Within r2SCAN+rVV10, Fddd TiSi2(111) on Pnma TiSi(210), fit 2 is found to have a work of interfacial separation of 2.76 J/m², a minimum interfacial distance of 2.40 Å and a contact potential difference V_CPD of 0.0839 eV.

the 1L GaSe/Ir (111) interface was studied in r2SCAN+rVV10 with HSE06 band edges (remark: this method failed a lab check: a barrier's change between two contacts, against spectra), where its electron Schottky barrier equals 0.985 eV and its hole Schottky barrier equals 2.00 eV.